At the r2SCAN level, the Pt-Au compound PtAu2 (P-3m1) shows a principal component of the electric field gradient at the platinum site of -3.56 ×10²¹ V/m², an asymmetry parameter η of the Pt EFG tensor of 0.00, a principal component of the electric field gradient at the gold site of -2.28 ×10²¹ V/m², an asymmetry parameter η of the Au EFG tensor of 0.00, an absolute value of eQV_zz/h at the gold nucleus of 30.1 MHz and a highest Au NQR frequency of 15.1 MHz.

According to r²SCAN+rVV10, KLiIrBr6 (potassium lithium iridium bromide) (P-31c) has a principal component of the electric field gradient at the iridium site of -26.3 ×10²¹ V/m².

According to r2SCAN, ScCo4Al8 (I4/mmm) has a principal component of the electric field gradient at the scandium site of 1.10 ×10²¹ V/m², an asymmetry parameter η of the Sc EFG tensor of 0.11, an absolute value of eQV_zz/h at the scandium nucleus of 5.86 MHz, a highest Sc NQR frequency of 1.26 MHz, a principal component of the electric field gradient at the cobalt site of 5.27 ×10²¹ V/m² and an asymmetry parameter η of the Co EFG tensor of 0.74.

At the r2SCAN level, BaRhAuP (barium rhodium gold phosphide) (P4/nmm) shows a principal component of the electric field gradient at the gold site of 42.3 ×10²¹ V/m², an asymmetry parameter η of the Au EFG tensor of 0.00, an absolute value of eQV_zz/h at the gold nucleus of 559 MHz and a highest Au NQR frequency of 280 MHz.

At the r2SCAN level, AgIrVO6 (silver iridium vanadium oxide) (P-31c) shows a principal component of the electric field gradient at the iridium site of 8.43 ×10²¹ V/m², an asymmetry parameter η of the Ir EFG tensor of 0.04, an absolute value of eQV_zz/h at the iridium nucleus of 166 MHz and a highest Ir NQR frequency of 83.2 MHz.

According to r2SCAN, the La-Ir-Cu compound La3Ir2Cu3 (Cmcm) has a principal component of the electric field gradient at the iridium site of 25.1 ×10²¹ V/m², an asymmetry parameter η of the Ir EFG tensor of 0.82, an absolute value of eQV_zz/h at the iridium nucleus of 494 MHz and a highest Ir NQR frequency of 273 MHz.

At the r2SCAN level, Hf4AuGaC2 (hafnium gold gallium carbide) (P-6m2) shows a principal component of the electric field gradient at the gold site of -41.0 ×10²¹ V/m², an asymmetry parameter η of the Au EFG tensor of 0.00, an absolute value of eQV_zz/h at the gold nucleus of 542 MHz and a highest Au NQR frequency of 271 MHz.

According to r2SCAN, CaIrN (calcium iridium nitride) (P42/mmc) has a principal component of the electric field gradient at the iridium site of -57.5 ×10²¹ V/m² and an asymmetry parameter η of the Ir EFG tensor of 0.10.

At the r2SCAN level, Rh3PtGe2 (rhodium platinum germanide) (Pmc21) shows a principal component of the electric field gradient at the platinum site of -5.68 ×10²¹ V/m² and an asymmetry parameter η of the Pt EFG tensor of 0.10.

According to r2SCAN, the La-In-Sn compound La5InSn2 (I4/mcm) has a principal component of the electric field gradient at the tin site of -7.50 ×10²¹ V/m² and an asymmetry parameter η of the Sn EFG tensor of 0.85.

According to r²SCAN+rVV10, K2HgReCl8 (P2/m) has a principal component of the electric field gradient at the mercury site of -50.3 ×10²¹ V/m² and an asymmetry parameter η of the Hg EFG tensor of 0.36.

At the r2SCAN level, HfPd2Pt (Cmcm) shows a principal component of the electric field gradient at the platinum site of 19.5 ×10²¹ V/m² and an asymmetry parameter η of the Pt EFG tensor of 0.26.

At the r2SCAN level, Pt2AgB2 (platinum silver boride) (I4/mmm) shows a principal component of the electric field gradient at the platinum site of -14.3 ×10²¹ V/m² and an asymmetry parameter η of the Pt EFG tensor of 0.00.

According to r2SCAN, the Sr-Ir-Al compound SrIr2Al10 (Cmcm) has a principal component of the electric field gradient at the iridium site of 6.47 ×10²¹ V/m² and an asymmetry parameter η of the Ir EFG tensor of 0.58.

According to r2SCAN, the Y-Pt-Ag compound Y2Pt2Ag (P4/mbm) has a principal component of the electric field gradient at the platinum site of 18.5 ×10²¹ V/m² and an asymmetry parameter η of the Pt EFG tensor of 0.32.

At the r2SCAN level, the Ho-Pt compound HoPt (Pnma) shows a principal component of the electric field gradient at the platinum site of -17.6 ×10²¹ V/m² and an asymmetry parameter η of the Pt EFG tensor of 0.82.

At the r²SCAN+rVV10 level, TlHgCl3 (thallium mercury chloride) (Pnma) shows a principal component of the electric field gradient at the mercury site of -31.4 ×10²¹ V/m², an asymmetry parameter η of the Hg EFG tensor of 0.32, an absolute value of eQV_zz/h at the mercury nucleus of 294 MHz and a highest Hg NQR frequency of 149 MHz.

At the r2SCAN level, the Ir-Cu compound IrCu5 (C2/m) shows a principal component of the electric field gradient at the iridium site of 4.96 ×10²¹ V/m², an asymmetry parameter η of the Ir EFG tensor of 0.39, an absolute value of eQV_zz/h at the iridium nucleus of 97.8 MHz and a highest Ir NQR frequency of 50.1 MHz.

According to r2SCAN, Ba3AgAu2 (Cmmm) has a principal component of the electric field gradient at the gold site of -2.52 ×10²¹ V/m², an asymmetry parameter η of the Au EFG tensor of 0.40, an absolute value of eQV_zz/h at the gold nucleus of 33.3 MHz and a highest Au NQR frequency of 17.1 MHz.

According to r2SCAN, the V-Mo-Au compound VMoAu (C2/m) has a principal component of the electric field gradient at the gold site of -11.6 ×10²¹ V/m², an asymmetry parameter η of the Au EFG tensor of 0.87, an absolute value of eQV_zz/h at the gold nucleus of 154 MHz and a highest Au NQR frequency of 86.0 MHz.

According to r2SCAN, the Pd-Pt-Zn compound Pd8Pt2Zn (C2/m) has a principal component of the electric field gradient at the platinum site of -3.79 ×10²¹ V/m² and an asymmetry parameter η of the Pt EFG tensor of 0.11.

At the r2SCAN level, KPt6AgB2 (P6/mmm) shows a principal component of the electric field gradient at the boron site of -0.17 ×10²¹ V/m², an absolute value of eQV_zz/h at the boron nucleus of 0.171 MHz and a highest B NQR frequency of 0.086 MHz.

According to r2SCAN, CaIrSb (calcium iridium antimonide) (Pnma) has a principal component of the electric field gradient at the iridium site of 18.7 ×10²¹ V/m² and an asymmetry parameter η of the Ir EFG tensor of 0.18.

At the r2SCAN level, Pt2Ag3Zn4 (C2/m) shows a principal component of the electric field gradient at the platinum site of 6.58 ×10²¹ V/m² and an asymmetry parameter η of the Pt EFG tensor of 0.47.

At the r²SCAN+rVV10 level, K2AuBr7 (potassium gold bromide) (I4/mmm) shows a principal component of the electric field gradient at the gold site of 5.47 ×10²¹ V/m² and an asymmetry parameter η of the Au EFG tensor of 0.00.

At the r2SCAN level, RuIrSi2 (ruthenium iridium silicide) (Cm) shows a principal component of the electric field gradient at the iridium site of -18.0 ×10²¹ V/m² and an asymmetry parameter η of the Ir EFG tensor of 0.97.

According to r2SCAN, Pd3Pt2Sb2 (palladium platinum antimonide) (C2/m) has a principal component of the electric field gradient at the platinum site of 7.81 ×10²¹ V/m² and an asymmetry parameter η of the Pt EFG tensor of 0.41.

At the r2SCAN level, the Sr-Pt-Sn compound SrPtSn2 (Cmcm) shows a principal component of the electric field gradient at the platinum site of -6.34 ×10²¹ V/m² and an asymmetry parameter η of the Pt EFG tensor of 0.45.

According to r2SCAN, the Nb-W-Pt compound Nb6WPt (I4/mmm) has a principal component of the electric field gradient at the platinum site of -4.53 ×10²¹ V/m² and an asymmetry parameter η of the Pt EFG tensor of 0.00.

At the r²SCAN+rVV10 level, RbIrCl6 (rubidium iridium chloride) (R-3m) shows a principal component of the electric field gradient at the iridium site of -33.0 ×10²¹ V/m² and an asymmetry parameter η of the Ir EFG tensor of 0.00.

According to r2SCAN, the Ir-Cu-Ga-Al compound IrCuGaAl (Cmme) has a principal component of the electric field gradient at the iridium site of -2.48 ×10²¹ V/m², an asymmetry parameter η of the Ir EFG tensor of 0.16, an absolute value of eQV_zz/h at the iridium nucleus of 48.9 MHz and a highest Ir NQR frequency of 24.6 MHz.

At the r2SCAN level, BaIrSnGe (barium iridium tin germanide) (P4/nmm) shows a principal component of the electric field gradient at the iridium site of 13.5 ×10²¹ V/m² and an asymmetry parameter η of the Ir EFG tensor of 0.00.